First-principles data

compound & symmetry & method & V/N [Å³ per atom] \\
\hline
Cu2In4SbAsTe4 & C222 & mBEEF & 30.7 \\